LiSnBr₃ (space group R3c, #161)
functional: evGW0
calculated band gap: 4.82 eV

stannite Cu₂HgSiTe₄ (space group I4̄2m, #121)
functional: r2SCAN+rVV10
elongation of the equilibrium crystal shape: 1
flatness of the equilibrium crystal habit: 1.15
fractional area of the dominant set of symmetry-equivalent faces on the Wulff polyhedron: 36 %
weighted surface energy of the Wulff shape: 0.499 J m-2
formation energy of a 5 nm nanoparticle: -0.019 eV per atom
sphericity of the equilibrium crystal shape: 0.95

Heusler ErCu₂In
functional: r2SCAN
remark: 4f moments left out
net spin moment: 0.00 μB per atom

Ag₃Hg₂Ga₃Te₈ (space group P4̄, #81)
functional: the study of doping limits (r2SCAN+rVV10, against HSE06's band edges)
depth of the n-type pinning level below the bottom of the conduction band: 0.165 eV
p-type pinning energy relative to the VBM: 0.11 eV